Simulation summary

Calculations on copper in an interstitial position in α-quartz SiO2 (charge 0, spin 1/2, about C2 symmetry, nucleus: Cu with 2 O at 2.15 to 2.16 Å and 1 Si at 2.33 Å, part of the defect and with the most spin) with PBEsol on HSE06 geometries (remark: not checked against measurements; this charge is never the stable one; the sign means little, as η is near 1) yield a quadrupole coupling eQVzz/h of ⁶³Cu of 12.0 MHz.
Calculations on Cu on Hf's site in monoclinic HfO2 (P21/c) (charge -2, spin 1/2, about C1 symmetry, nucleus: Cu with 4 O at 1.91 to 2.11 Å, part of the defect and with the most spin) with DD-PBE0 on HSE06 geometries (remark: not checked against measurements) yield a quadrupole coupling eQVzz/h of ⁶³Cu of 72.0 MHz.